FePb2 (space group Fmmm)
functional: HISS
magnetic moment: 0.00 μB per atom